| Formula | Symmetry | Case | Theory | Remark | Result |
|---|---|---|---|---|---|
| CCN on Si-terminated CoSi₂(111) | - | - | RPBE//rev-vdW-DF2 | the same calculation in rev-vdW-DF2 missed its lab check | energy of formation from CH₄(g), NH₃(g) and H₂(g) 5.26 eV |
| bare α-Al2O3(0001) | - | ordered monolayer of the sulfonic acid C18H38O3S (R-SO3H → RSO3* + H*, R = octadecyl, H* on a surface anion), 2.56 molecules per nm², 1 per cell | r2SCAN+rVV10 on rev-vdW-DF2 geometries | this kind of calculation missed its lab check; such changes were mostly too negative | work function shift relative to the uncoated surface, from the vacuum potential step in the absence of band bending -0.22 eV |
| neutral Be atom interacting with a neutral Ru atom in vacuum | - | head-on impact, CM-frame energies, lowest electronic state obtained | scalar-relativistic PBE0 | not checked against measurements | classical turning point at 1 eV 1.471 Å; classical turning point at 3 eV 1.380 Å; classical turning point at 10 eV 1.201 Å; classical turning point at 30 eV 0.985 Å; classical turning point at 100 eV 0.751 Å; classical turning point at 300 eV 0.542 Å |
| dissociative attachment (e + GaH → Ga⁻ + H, gas phase) | - | - | r2SCAN-D4//ωB97X-D3(BJ) | not checked against measurements; an atom's spin-orbit lowering may be too small | reaction threshold energy from thermochemistry at 0 K 2.32 eV |
| gas-phase reaction Hf(MeCp)2(CH3)2 + SiH3NHSiH3 → Hf(N(SiH3)2)(MeCp)2(CH3) + CH4 | - | second reactant: a molecular model of an imide bridge; surface modeled: silicon nitride | r2SCAN-D4//ωB97X-D3(BJ) | not checked against measurements | molar reaction enthalpy Δ_rH at T = 298 K -128.2 kJ mol⁻¹ |
| anatase TiO₂ | I4₁/amd | point defect V_Ti, defect charge of -4 | r2SCAN | - | avg. Bader charge (4 O sites, 2.0 Å from defect center) -1.01 e; avg. Bader charge (2 O sites, 2.3 Å from defect center) -1.05 e; avg. Bader charge (4 Ti sites, 2.9 Å from defect center) 2.29 e; avg. Bader charge (4 Ti sites, 3.7 Å from defect center) 2.28 e; avg. Bader charge (2 O sites, 3.9 Å from defect center) -1.18 e |
| loss of Cl⁻ from MoH₂Cl on gas-phase electron attachment to leave neutral MoH₂ | - | - | PBE0-D3(BJ)//ωB97X-D3(BJ) | not checked against measurements | reaction threshold energy from thermochemistry at 0 K 0.39 eV |
| Rh ad-cluster of 6 atoms on Ru(0001) | - | minimum-energy configuration found, non-reacted with the surface | RPBE | the same calculation in r2SCAN+rVV10 missed its lab check; a larger cell may hold a lower, longer shape | splitting energy into 4-atom + 2-atom adsorbed clusters 1.07 eV |
| vapor-phase SiH₂ insertion into a bond of NiCl₂ producing Ni(SiH₂Cl)Cl | - | - | ωB97X-D3(BJ) | a species has a lower, rearranged form; the bond is only partly broken in the product | Hirshfeld (stockholder) charge of nickel in the product 0.04 e; Hirshfeld (stockholder) charge of silicon in the product 0.34 e |
| gaseous CrOCl2⁺ | - | doublet, cation of: dichlorooxochromium | ωB97X-D3(BJ) | - | zero-point energy E_ZP 0.179 eV |
| Ru2Si | Pnma | free-standing 0.43 nm diameter [100] nanowire, 6 atoms per repeat, as Ru4Si2 | r2SCAN | this method missed its lab check on elements' work functions; magnetic here, unlike the bulk, perhaps spuriously | workfunction ϕ 4.41 eV |
| gaseous CuClBr⁺ | - | singlet, rearranged, cation of: bromochlorocopper | ωB97X-D3(BJ) | - | zero-point energy E_ZP 0.046 eV |
| gas-phase protolysis MoOCl4 + CH3CH(CH3)OH → MoO(CH3CH(CH3)O)Cl3 + HCl | - | - | transition-state theory with Eckart tunneling on ωB97M-V//ωB97X-D3(BJ) | this method missed its lab check on rates | log₁₀ of the second-order rate constant (cm³ molecule⁻¹ s⁻¹) in the infinite-pressure limit at 100 °C -15.0; log₁₀ of the second-order rate constant (cm³ molecule⁻¹ s⁻¹) in the infinite-pressure limit at 200 °C -15.1; log₁₀ of the second-order rate constant (cm³ molecule⁻¹ s⁻¹) in the infinite-pressure limit at 300 °C -15.1; log₁₀ of the second-order rate constant (cm³ molecule⁻¹ s⁻¹) in the infinite-pressure limit at 400 °C -15.1 |
| Cu(Me-amd) adsorbed on Cu(111) | - | Me-amd: N,N'-dimethylacetamidinate | rev-vdW-DF2 | this method missed its lab check on binding energies | Gibbs adsorption energy within the harmonic approximation at 200 °C and 10 Pa -1.42 eV; Gibbs adsorption energy within the harmonic approximation at 300 °C and 10 Pa -1.10 eV; Gibbs adsorption energy within the harmonic approximation at 400 °C and 10 Pa -0.79 eV |
| V_O near the a-HfO₂/a-InGaZnO₄ interface | - | 5.6 Å into the amorphous HfO2 from interface 2, total charge +1, reaction: H in the O vacancy → the vacancy + H on a nearby anion | r2SCAN + harmonic transition-state theory | one path at one site in one model; may include a change elsewhere in the stack; only H's modes are counted; no tunnelling; not checked against measurements | deuterium kinetic isotope effect (k_H/k_D) on the forward rate constant at 125 °C 1.9; deuterium kinetic isotope effect (k_H/k_D) on the forward rate constant at 400 °C 1.6 |
| Si-I | - | point defect V_Si, lowest-energy structure taken separately for each charge | HSE06 | - | ΔE_f (q = +1, E_F = E_VBM) at a hydrostatic volume change ΔV/V_0 = +1.5% 63 meV |
| reaction Al(N(CH3)2)2(Me-amd)* → Al(N(CH3)2)2* + Me-amd* on Al-terminated θ-CuAl2(001) | - | Me-amd: N,N'-dimethylacetamidinate | harmonic transition-state theory on rev-vdW-DF2 | this method missed its lab check on barriers | log10 of the forward rate constant in s⁻¹ at 200 °C 6.9; log10 of the forward rate constant in s⁻¹ at 300 °C 8.4; log10 of the forward rate constant in s⁻¹ at 400 °C 9.4; log10 k_b (s⁻¹ per site, unit coverages) at 300 °C 4.5; log₁₀ of the surface reaction probability per collision from the gas phase at 300 °C 0.0 |
| RuAl | Pm3̄m | randomly placed Ru vacancies, 12% of Ru sites, equivalent to 6.1 per 100 total lattice sites | PBEsol | - | root-mean-square displacement of atoms from their ideal lattice positions 0.04 Å; largest principal strain against the perfect crystal at equal volume (in any cell, uncertain by up to 2 points) 0.2 % |
| gas-phase reaction SiF3(OEt) → SiHF3 + MeCHO | - | - | ωB97M-V//PBE0-D3(BJ) | not checked against measurements | ΔH(298 K) of reaction 176.9 kJ mol⁻¹; Gibbs free energy of reaction at 298 K and 1 bar 128 kJ mol⁻¹; Gibbs free energy of reaction at 500 K and 1 bar 93 kJ mol⁻¹; Gibbs free energy of reaction at 700 K and 1 bar 58 kJ mol⁻¹ |
| N adatom on clean InP(110) | - | coverage of 0.68 nm⁻² | ωB97M-V//r2SCAN+rVV10 | the same calculation in r2SCAN+rVV10 missed its lab check; a bond of the surface opens | adsorption energy (negative if bound) -3.09 eV; adsorption energy with respect to 1/2 N₂(g) 1.92 eV |
| the gas-phase dissociative electron attachment e⁻ + GeH2(GeH3) → GeH(GeH3)⁻ + H | - | - | B2GP-PLYP-D3(BJ)//ωB97X-D3(BJ) | not checked against measurements | reaction threshold energy from thermochemistry at 0 K 0.90 eV |
| Heusler Ni₂ZrAl | - | relaxed using the r2SCAN functional | HSE06 | the lattice has imaginary phonons at 295 K in one or more functionals | average Fermi velocity 4.91 ×10⁵ m/s |
| one K atom on free-standing graphene with a Stone-Wales defect | - | at the site where it adsorbs | r2SCAN+rVV10 | the spin state depends on the k-mesh | Hirshfeld-partitioned spin magnetization on K 0.00 μB; total magnetic moment 0 μB |
| (111) superlattice composed of the perovskites SrTiO₃ and BaTiO₃ | - | 2 and 2 cation planes in turn, stress-free, space group Cm, pseudocubic axes a ≤ b ≤ c | LDA | the same calculation in r2SCAN+rVV10 missed its lab check; the cell is polar, so this may be a frozen ferroelectric's response; omits the quantum motion that keeps real SrTiO3 non-polar | soft-mode wavenumber along a 80 cm-1; soft-mode frequency along the b axis 80 cm-1; c-axis soft-mode frequency 94 cm-1; fractional soft-mode contribution to ε_ion along a 0.49; b-axis soft-mode contribution normalized to the b-axis ionic dielectric constant 0.49; Δε_soft/ε_ion along c 0.39 |